Within LDA, ordered Sc₀.₅In₀.₅YN₂ (space group Cm) is found to have a hole mass (harmonic mean over directions) of 0.577 m_e.

Within WC, Al₃FeTiZr (space group R3m) is found to have a density of states within about 0.2 eV of the Fermi level of 1.048 states/eV per atom, a spin polarisation near the Fermi level of 0.55 % and a largest spin moment on one atom of 1.704 μB.

Within PBEsol, ordered SnS₀.₅Se₁.₅ (space group C2) is found to have a calculated smallest direct gap of 1.121 eV.

Within PBEsol, Al₃Co₄W (space group I4/mmm) is found to have an elastic constant C13 of 155.5 GPa, an elastic constant C33 of 315.6 GPa, an elastic constant C44 of 137.0 GPa, a largest spin moment on one atom of 0.750 μB, a Poisson's ratio (Hill average) of 0.279 and a longitudinal speed of sound in a polycrystal of 6.355 km/s.

YInSc₂N₄ (space group R-3m) was studied in LDA, where its hole mass (harmonic mean over directions) equals 0.397 m_e.

Within r2SCAN, GaAsSSe3 (space group P1) is found to have a lowest optical phonon at the zone centre (negative if imaginary) of 51.83 cm⁻¹.

LiPd2Ni9 (space group P-3m1) was studied in PBEsol, where its density of states within about 0.4 eV of the Fermi level equals 1.337 states/eV per atom, its spin polarisation near the Fermi level equals -55.88 %, its shear modulus (Hill average) equals 91.66 GPa, its Young's modulus (Hill average) equals 237.5 GPa, its elastic constant C11 equals 349.9 GPa and its elastic constant C12 equals 134.0 GPa.

AgSbS (space group C2/m) was studied in SG4 (remark: doubtful: it relaxed to a cell whose proportions differ from the given one's by over 8%), where its volume equals 22.2 Å³ per atom.

PdY (space group Cmcm) (uniaxially strained by +2.4% along [010]) was studied in MEAM (force field) (remark: without LO-TO splitting), where its top optical phonon equals 193 cm⁻¹.

Within LAK, ScAuO2 (space group P63/mmc) (+0.5% biaxial strain in the (0001) plane) (remark: doubtful) is found to have a mean electron mass of 0.65 electron masses.

Within HSE06, ZrHf₃O (space group Pm-3m) is found to have a volume of 18.5 Å³ per atom.

W₃V₂N₅ (space group P-6m2) was studied in SCAN, where its calculated band gap equals 0.00 eV.